DFT results

* carbon dangling bond with three silicon back bonds near the interface between SiO₂ and the polar surfaces of 4H-SiC, 0.9 Å inside 4H-SiC from interface 2, SiO₂/4H-SiC on the (0001̄) C face: HSE (remark: one site in one model; this method failed its lab check) (0/-1) charge transition level above the VBM of 4H-SiC 1.87 eV